Crystal & System & Method & Height of N above the clean surface's top atoms [Å] & Distance from N to the nearest Al [Å] & Distance from N to the nearest Ti [Å] & Distance from N to the nearest other N of the layer [Å] & Bader charge of N [e] \\
\hline
N adsorbed on Al-terminated Al$_3$Ti(110) & 4 N adatoms per cell (5.7 nm⁻²), the most weakly bound one in its preferred site while the rest remain adsorbed & rev-vdW-DF2 & 0.00 & 1.89 & 2.03 & 3.04 & -2.19 \\